Calculated properties

an O vacancy with 2 N in place of 2 O beside it near the interface of amorphous Al2O3 on amorphous InGaZn4O7, 0.2 Å into the amorphous Al2O3 from interface 1 / hybrid DFT (HSE06) (remark: one site in one model; includes a wider rearrangement of the stack; its depth differs with its charge; this method missed its lab check) / thermodynamic charge-state transition energy (+3/+2) measured from the valence band top of amorphous InGaZn4O7: 1.61 eV / thermodynamic charge-state transition energy (+2/0) measured from the valence band top of amorphous InGaZn4O7: 1.95 eV